DFT results

Q: What does harmonic transition-state theory on RPBE//rev-vdW-DF2 give for the surface step NiCl2* → NiCl* + Cl* on the Ni termination of δ-Ni2Si(100) (cell axes b < a < c) covered beforehand with 7.6 CH3 per nm² (1.05 nm² cell) (remark: the saddle has no imaginary mode on a rigid slab; the layer rearranges into a higher form than its reference, and a lower one may exist; the search may have missed a lower arrangement of the layer)?
A: The log10 of the reaction probability per collision from the gas (300 °C, if the layer doesn't block it) is -11.5.

Q: What does harmonic transition-state theory on RPBE//rev-vdW-DF2 give for the reaction Ni(dmap)2* → Ni(dmap)* + dmap* on Ni/Si-terminated NiSi(111) precovered with 5.2 Cl per nm² (1.54 nm² cell, dmap: 1-dimethylamino-2-propoxide) (remark: the layer rearranges into a higher form than its reference, and a lower one may exist; the search may have missed a lower arrangement of the layer; a lower path may have been missed; may be too fast, as any rise to the separated fragments isn't counted)?
A: The log10 of the reaction probability per collision from the gas (300 °C, if the layer doesn't block it) is -9.6.

Task: estimate the harmonic transition-state theory on rev-vdW-DF2 result for the decomposition of surface-bound SiH3N(CH3)2 to surface-bound SiH2N(CH3)2 and H on Si-terminated PtSi(011) (b < a < c) bearing an F precoverage of 5.1 per nm² (1.58 nm² cell) (remark: this method missed its lab check on clean surfaces' barriers; the surface itself rearranges; the layer rearranges into a higher form than its reference, and a lower one may exist; any barrier to entering the layer is left out; DFT didn't follow the whole path; may be too fast, as any rise to the separated fragments isn't counted).
Answer: log10 of the reaction probability per collision from the gas (300 °C, if the layer doesn't block it) -3.6

Task: estimate the harmonic transition-state theory on optB88-vdW//rev-vdW-DF2 result for the reaction CH3OH* → CH2OH* + H* on Rh(111) precovered with 1.3 acac per nm² (1.57 nm² cell, acac: acetylacetonate) (remark: the same calculation in rev-vdW-DF2 missed its lab check on clean surfaces' barriers; any barrier to entering the layer is left out).
Answer: log10 of the reaction probability per collision from the gas (300 °C, if the layer doesn't block it) -2.5